DFT results

According to r2SCAN+rVV10, a free-standing (001) film of 6 cation layers cut from monoclinic (P21/c) HfO2 (with 2 H2O taken up on each face per 26 Å² cell) (remark: not checked against measurements) has an effective coordination number in cation layer 1 (counted from the surface, mean of both faces) of 6.7, an effective coordination number in cation layer 2 (counted from the surface, mean of both faces) of 6.7 and an effective coordination number in cation layer 3 (counted from the surface, mean of both faces) of 6.7.

At the hybrid DFT (HSE06) level, Y–Ti co-doped polar o-phase ZrO2 (Pca2_1) with Y on 6.25% and Ti on 3.12% of cation sites, compensated by vacancies on 1.56% of O sites (unstressed, one Zr29Y2TiO63 special quasi-random structure, single-domain, long axis labelled 1, positive 3 along the polarization relative to the fluorite parent phase) (remark: not checked against measurements; uncertain, as one strain is very soft) shows a piezoelectric constant d31 of -166.3 pm/V, a piezoelectric constant d32 of -30.1 pm/V, a piezoelectric constant d15 of -94.4 pm/V and a piezoelectric constant d24 of -25.1 pm/V.

According to rev-vdW-DF2, SiH3 adsorbed on Ir(111) precovered with 3.1 acac per nm² (1.61 nm² cell, acac: acetylacetonate) (remark: a bond is so stretched that an adsorbate may be little more than its pieces; the layer rearranges into a higher form than its reference, and a lower one may exist; the layer has a lower arrangement that the search missed; the search may have missed a lower arrangement of the layer) has a shortest bond from adsorbate Si to surface Ir of 2.27 Å, a shortest bond from adsorbate H to surface Ir of 1.62 Å and a longest Si-H bond length within the adsorbate of 1.90 Å.

According to DFT (PBEsol), monoclinic P21/c HfO2 co-doped with Y (3.12%) and Nb (3.12%) on the cation sublattice (fully relaxed, single Hf30YNbO64 SQS) (remark: not checked against measurements) has a shortest edge of the pseudocubic cell of 5.103 Å, a middle edge of the pseudocubic cell of 5.180 Å and a longest edge of the pseudocubic cell of 5.275 Å.

At the HSE06-D3//r2SCAN+rVV10 level, SiH4 adsorbed on α-quartz SiO2(0001) with 9.7 geminal silanols per nm² (coverage 0.70 per nm², intact) (remark: the same calculation in r2SCAN+rVV10 missed its lab check) shows an adsorption energy (negative if bound) of -0.22 eV.

At the ωB97M-V without VV10//ωB97X-D3(BJ) level, gaseous BFBr (name: bromofluoroboron) shows a dipole moment of 0.11 D.

According to r2SCAN ΔSCF on r2SCAN+rVV10 geometries, an O atom (in OH; bonded to H, and to Si of the surface; accepting an H bond from O) of reacted H2O2 (split into 2 × OH (on Si)) on Si(100)-(2×1), with one F on each dimer atom (coverage 0.85 per nm²) (remark: not checked against measurements; other products may be lower) has a core-level O 1s binding-energy shift (relative to O bonded to H and O in gaseous H2O2) of -1.61 eV, an initial-state part of the O 1s shift (relative to O bonded to H and O in gaseous H2O2) of 0.90 eV and a final-state (screening) part of the O 1s shift (relative to O bonded to H and O in gaseous H2O2) of -2.51 eV.

At the r2SCAN+rVV10 level, Ni grown pseudomorphically on Pt(111) (remark: this method missed its lab check on wetting; the slab's magnetism may be an artefact) shows an energy per atom to add monolayer 1 from the unstrained bulk metal (negative if it wets) of 0.24 eV, an energy per atom to add monolayer 2 from the unstrained bulk metal of 0.15 eV, an energy per atom to add monolayer 3 from the unstrained bulk metal of 0.39 eV, a change in surface energy from the first monolayer, against the bulk metal of 0.57 J/m², a binding energy per atom of the first monolayer against free atoms (positive if bound) of 4.61 eV and an energy per atom to bury the first monolayer under the substrate's top layer of -0.82 eV.

At the DFT (PBEsol) level, the migration of a lattice Ta atom into a neighboring V_Ta site in Al3Ta [I4/mmm, no. 139] (D0_22 (tI8) polymorph, migration path of 3.84 Å, initial-to-final site vector (0, -1, 0) in crystal coordinates) (remark: not checked against measurements; another atom leaves its site on the way) shows an energy barrier of 7.56 eV.

At the r2SCAN+rVV10 level, the band of the bend of GeH bonded to three Ge (mixed with the wag of AsH2 bonded to Ge; 5 modes per cell) at the reacting site after the step AsH3(g) → AsH2* + H* (at two bonded surface atoms (bare Ge and bare Ge)) on otherwise hydrogen-covered germanium (110) face (A_cell = 1.4 nm²) (remark: the product may have lower forms) shows a harmonic wavenumber (intensity-weighted mean) of 573 cm-1 and a harmonic wavenumber with D in place of H of 412 cm-1.

According to r2SCAN with a full core hole, an O atom (neighbours Ga at 1.83 Å (which has 4 O), Zn at 2.08 Å (4 O), In at 2.18 Å (6 O), In at 2.35 Å (6 O)) in amorphous In-Ga-Zn-O (In:Ga:Zn = 3:1:2) (sample from quench run 2, no defects, structurally rearranged to lower energy, line broadening of 1 eV, absolute energy scale set by the measured peak of ZnO) (remark: not checked against measurements; a learned potential made the glass) has a peak cross-section of the O K-edge absorption (1st of 2 peaks) of 1.22 Mb and a peak cross-section of the O K-edge absorption (2nd of 2 peaks) of 0.72 Mb.

According to LAK on r2SCAN geometries, an In atom (bonded to 6 O at 2.11 to 2.24 Å) in amorphous In-Ga-Zn-O (In:Ga:Zn = 3:1:1) (quenched structure 1, no defects) (remark: such values missed their lab check, which had only other elements; a learned potential made the glass) has a quadrupole coupling C_Q of ¹¹⁵In of 116 MHz.

At the r2SCAN+rVV10 level, the surface obtained by adsorbing 0.9 HCl per nm² on bare a-Al2O3 (A = 1.11 nm² per surface cell) (remark: a rebuilt layer, which a real surface needn't reach; one patch of a glass that a learned potential made) shows a highest occupied level of the slab's upper half (relative to vacuum) of -7.50 eV and a lowest unoccupied level of the slab's upper half (relative to vacuum) of -3.08 eV.

At the hybrid DFT (HSE06) level, the V_As–H_i center in GaAs (lowest-energy configuration for each charge state) shows a change in formation energy at a hydrostatic volume change of -1.5% (charge +2, Fermi level at the valence band top) of 84 meV, a change in formation energy at a hydrostatic volume change of +1.5% (charge +2, Fermi level at the valence band top) of -91 meV, a change in formation energy at -2% biaxial strain in the (001) plane in the most favourable orientation (charge +2, Fermi level at the valence band top) of 250 meV, a change in formation energy at +2% biaxial strain in the (001) plane in the most favourable orientation (charge +2, Fermi level at the valence band top) of 105 meV, a change in formation energy at -1% strain under uniaxial stress along [110] in the most favourable orientation (charge +2, Fermi level at the valence band top) of 141 meV and a change in formation energy at +1% strain under uniaxial stress along [110] in the most favourable orientation (charge +2, Fermi level at the valence band top) of 25 meV.

At the r2SCAN+rVV10 level, the reaction SiH4(g) → SiH3* + H* (dissociative adsorption) at the two atoms of one dimer (bare Ge and bare Ge) on clean Ge0.875Sn0.125(001)-2×1, strained to the lattice of Ge (−1.9%) (2.56 nm² cell) (remark: one random arrangement of the alloy) shows a zero-point correction to the activation barrier (from the adsorbed state) of -0.04 eV, a zero-point correction to the transition-state energy (relative to the separated reactants) of -0.01 eV, a zero-point correction to the adsorption energy before reaction of 0.03 eV and a zero-point correction to the reaction energy (from the separated reactants to the product) of 0.04 eV.

At the DD-r2SCAN level, the P_C–V_Si center in 4H-SiC (at the h site of Si and the k site of C, spin moment 1 μB in charge state 0 and 0 μB in charge state -1) (remark: the same atoms are lower as another defect; the spin is unsure; it has rearranged away from the named sites; such values missed their lab check) shows a relaxation energy (charge 0, from the geometry of charge -1) of 1.86 eV.

According to r2SCAN+rVV10, a freestanding ZrO2 membrane with (110) faces and 8 cation layers, derived from the monoclinic P21/c polymorph (HF coverage of 1 per 39 Å² on each side) (remark: not checked against measurements) has a surface energy (mean of both faces, relative to the crystal and free HF at 0 K) of 0.7 J/m2, an energy relative to the bulk monoclinic (P21/c) phase and free HF at 0 K of 206.0 meV per cation and an energy change from the bare film (per HF taken up, negative if favorable) of -2.469 eV.

At the DFT (r2SCAN) level, the N_O defect in rutile SnO2 [P42/mnm, no. 136] (lowest-energy configuration for each charge state) (remark: not checked against measurements) shows a relaxation volume (charge -1, Fermi level at the valence band top) of 3.6 Å³, a relaxation volume (charge -1, Fermi level at the conduction band bottom) of -4.9 Å³, a slope of the formation energy with tensile biaxial strain in the (001) plane (charge -1, Fermi level at the valence band top) of -56 meV/% and a slope of the formation energy with tensile strain under uniaxial stress along [100] (charge -1, Fermi level at the valence band top) of -11 meV/%.

At the r2SCAN+rVV10 level, the reaction Hf(NEtMe)4 → Hf(NEtMe)3* + NEtMe* (dissociative adsorption) on pristine wurtzite ZnO(10-10) (lateral cell area of 1.34 nm²) (remark: not checked against measurements; charge probably enters the slab's conduction band, so it's sensitive to the k-mesh and method; other bonds change too) shows a reaction energy (from the separated reactants to the product) of -3.52 eV.

According to HSE06 + a hydrogenic model with r2SCAN's band mass, Be on Al's site in zinc-blende AlAs [F-43m] (remark: not checked against measurements) has a transition level above valence band (0/-1) of 0.10 eV and a transition level below conduction band (0/-1) of 1.99 eV.

According to rev-vdW-DF2, Si in place of one Ti atom 4.7 Å below the Si-terminated C54-TiSi2(111) surface (axes a < b < c) (remark: the clean surface is partly reconstructed) has a height of Si above the clean surface's top atoms of -4.98 Å, a displacement of Si from the lattice site of 0.49 Å, a distance from Si to the nearest Si of 2.42 Å, a distance from Si to the nearest Ti of 2.77 Å, a Bader charge of Si of -0.07 e and a largest displacement of a host atom of 0.23 Å.

At the DFT (r2SCAN) level, H_i defect in amorphous In-Ga-Zn oxide, cation ratio In:Ga:Zn = 1:3:6 (q = -1, hydroxyl, d(O–Zn) = 2.02, 2.28 Å, d(O–Ga) = 2.10 Å, d(H···O) = 2.54 Å to the next O) (remark: a learned potential made the glass; this method's wavenumbers just missed their lab check) shows a harmonic O-H stretch wavenumber of 3710 cm-1, a O-H bond length of 0.967 Å and a Bader charge of H of 0.54 e.

According to DD-r2SCAN, the V_O–V_O center in bromellite (BeO) (lowest-energy configuration for each charge state) (remark: not checked against measurements) has a relaxation volume (charge +2, Fermi level at the valence band top) of 3.3 Å³, a relaxation volume (charge +2, Fermi level at the conduction band bottom) of 19.6 Å³, a slope of the formation energy with tensile biaxial strain in the (001) plane (charge +2, Fermi level at the valence band top) of 7 meV/%, a slope of the formation energy with tensile strain under uniaxial stress along [100] (charge +2, Fermi level at the valence band top, minimum over orientations) of -4 meV/% and a slope of the formation energy with tensile strain under uniaxial stress along [100] (charge +2, Fermi level at the valence band top, maximum over orientations) of 6 meV/%.

According to CCSD(T)//ωB97X-D3(BJ), the gas-phase dissociation ReO2(NMe2) → ReO(NMe2) + O (remark: not checked against measurements; some of this molecule's thresholds have a large triples correction) has a bond dissociation energy at 0 K of 7.36 eV.